DFT results

hcp Ru (11-23)[1-100] symmetric tilt grain boundary containing C, lowest-energy interstitial site, one solute atom per 0.83 nm² | r2SCAN (remark: this method missed its lab check) | segregation energy from interstitial solution in bulk ruthenium (negative when the solute is bound): -1.21 eV